Within RPBE//r2SCAN+rVV10, the etch step (*O)2Si(CH3)2 + H2O(g) → (*O)2Si(CH3)(OH) + CH4(g) (H2O replacing CH3) on a-SiO2 (4.1 Si-CH3/nm²) (at the Si that starts bonded to O at 1.64, O at 1.65, C at 1.84 and C at 1.85 Å, whose 1.85 Å bond breaks, 1.45 nm² cell) (remark: not checked against measurements; one patch of a glass that a learned potential made; one site of one small amorphous model) is found to have a ΔE_ads prior to reaction (< 0 when bound) of -0.04 eV and a net energy change from separated reactants to separated products at the best site located of -1.97 eV. The etch step (*O)2(*SiH)SiF + HF(g) → (*O)2SiF2 + *SiH2 (HF breaking the Si-Si dimer bond; O inserted in two of its back bonds) on Si(100)-(2×1) passivated with one H per dimer atom (two per dimer) (1.18 nm² cell) was studied in rev-vdW-DF2//r2SCAN+rVV10 (remark: not checked against measurements), where its ΔE_ads before reaction (negative if bound) equals -0.25 eV and its reaction energy from the separated reactants to the product equals -1.81 eV.